## w-InN
PBE+D3 results
heat of formation: -0.09 eV per atom
expt.: formation enthalpy -4.8 kcal/mol (298 K)

## monoclinic BiSb₃Se₂Te₄ (space group Cm)
HSE06@PBE results
remark: doubtful: the gap is so narrow that the bands may be crossed or inverted
calculated smallest direct gap: 0.074 eV